First-principles data

compound; space group; system; functional; computed largest energy gap near the Fermi level [eV]; computed highest occupied to lowest unoccupied eigenvalue gap [eV]
Al₂SrTe₄; I422; V_{Te}⁰ center, 28 atoms/cell; DFT-HSE06; 1.946; 1.946